* rhombohedral BaBrTeTl (R3̄m, no. 166): r²SCAN+rVV10 calculated least direct gap with spin-orbit coupling 1.73 eV
* hexagonal Ga₂Ni₃Sc (P6/mmm, no. 191): r2SCAN wavelength (dip in reflectance) 460 nm, reflectance (dip in reflectance) 39 %
* tetragonal Fe₃GeMn₂ (I4₁/amd, no. 141): r2SCAN bulk modulus 136 GPa
* tetragonal Mg₃Y₅ (P4/mmm, no. 123): r2SCAN nearest neighbours (Y–Mg) 3.30 Å
* orthorhombic CsCu₅Se₃ (Pmma, no. 51): r2SCAN electron density of states mass 0.38 m_e, effective density of conduction states at 300 K 6e+18 per cm³, distance to the next conduction band 0.59 eV, hole mass 0.49 m_e, hole density of states mass 1.6 m_e, effective density of valence states at 300 K 5.1e+19 per cm³
* monoclinic Br₆Cs₂RbTl₃ (C2/m, no. 12): HSE06 calculated band gap 4.04 eV
* trigonal BiCdCl₆K (P3̄1c, no. 163): r²SCAN+rVV10 shifted to the HSE06 gap refractive index at 589 nm (across c) 1.91, refractive index at 589 nm (along c) 1.87
* alluaudite-type Fe₃Na₂O₁₂P₃: r²SCAN+U electron density of states mass 13 m_e, effective density of conduction states at 300 K 1.2e+21 per cm³, distance to the next conduction band of its spin 0.01 eV, hole mass 15 m_e, hole density of states mass 11 m_e, effective density of valence states at 300 K 8.9e+20 per cm³
* K2BaMnV2O8 (P-3m1): r²SCAN+U magnetisation 0.28 T
* trigonal FrH₃K₂ (P3̄m1, no. 164): r²SCAN+rVV10 distance to the next valence band 1.31 eV
* orthorhombic CuDy₂O₅Sr (Pnma, no. 62): r²SCAN+U mean Bader charge (Sr) 1.61 e, mean Bader charge (Dy) 2.14 e, mean Bader charge (Cu) 1.07 e, mean Bader charge (O) -1.39 e
* hexagonal ordered Ba₀.₅Sr₀.₅GaGe (P6₃/mmc, no. 194): r2SCAN field gradient Vzz (Ge) -3.68 ×10²¹ V/m², field gradient's asymmetry (Ge) 0.00, quadrupole coupling size (Ge) 17.4 MHz, highest NQR line (Ge) 2.91 MHz
* InSnS3 (P-31m): r²SCAN+rVV10 formation energy -0.49 eV/atom
* orthorhombic F₄K₂Sr (Pbam, no. 55): r2SCAN calculated band gap 6.76 eV
* monoclinic F₇FrHg₃ (C2/m, no. 12): r2SCAN calculated least direct gap 1.88 eV, calculated band gap with spin-orbit coupling 1.58 eV, calculated least direct gap with spin-orbit coupling 1.78 eV
* PbB2O3F2 (P31m): r2SCAN hole mass (in the ab plane) 3.5 m_e, hole mass (along c) 1.6 m_e
* cubic Mn₂RuSi (F4̄3m, no. 216): r2SCAN colour CIELAB (L*) 76, colour CIELAB (a*) -1, colour CIELAB (b*) -2, colour CIELAB (C*) 2
* CoRuIr3 (C2/m): r2SCAN magnetisation 0.41 T, spin polarisation at Fermi level -5 %
* CaMg9Zn2 (I41/amd): r2SCAN unscreened plasma energy of free electrons 3.46 eV, least unscreened plasma energy over polarisations 3.05 eV, lowest plasmon 10.74 eV, plasmonic quality −ε1/ε2 at 633 nm 1.3, sunlight absorbed by an opaque piece 20 %, daylight through a 10 nm film 19 %
* monoclinic HfO₇P₂ (P2₁/c, no. 14): r2SCAN hole mass (at 4° from a) 2.2 m_e, hole mass (at 4° from the normal to the ab plane) 6.1 m_e, hole mass (along b) 13 m_e
* monoclinic I₄InNaRb₂ (P2/m, no. 10): r²SCAN+rVV10 nearest neighbours (Na–I) 3.30 Å, nearest neighbours (In–I) 3.45 Å, nearest neighbours (Rb–I) 3.56 Å
* triclinic C₇H₁₄Cl₂N₄O₂Zn (P1̄, no. 2): r²SCAN+rVV10 energy above hull 228 meV/atom, cohesive energy 4.21 eV/atom, density 1.78 g/cm³
* monoclinic Al₆SiTi₂ (C2/m, no. 12): r2SCAN elastic constant (C46) 9.2 GPa
* YSnGe2 (P4/mmm): r2SCAN mean Bader charge (Y) 1.62 e, mean Bader charge (Sn) -0.23 e, mean Bader charge (Ge) -0.69 e
* monoclinic Br₆Li₃Lu (C2/c, no. 15): r²SCAN+rVV10 nearest neighbours (Li–Br) 2.69 Å, nearest neighbours (Lu–Br) 2.73 Å
* tetragonal Co₃Ru (I4/mmm, no. 139): r2SCAN interband ε2 (3 eV) 23, interband ε2 (5 eV) 5.8
* hexagonal GaSc₃ (P6₃/mmc, no. 194): r2SCAN shear modulus 42.4 GPa, Young's modulus 106 GPa, Poisson ratio 0.25, density 4.03 g/cm³, hydrostatic bulk modulus 70.5 GPa, universal anisotropy index 0.08
* tetragonal Rh₆SnTa (P4/mmm, no. 123): r2SCAN calculated band gap 0.00 eV
* tetragonal Ba₅SnZn₂ (I4/mcm, no. 140): r2SCAN net spin moment (with spin-orbit coupling) 0.78 μB per formula unit
* Ba10Y5Cu15O32 (P-1): r²SCAN+U volume 14.2 Å³/atom
* alpha-BiB3O6 (C2): r2SCAN electron effective mass 0.88 m_e
* orthorhombic Ag₂Ba₃Mg₉ (Immm, no. 71): r2SCAN volume 29.8 Å³/atom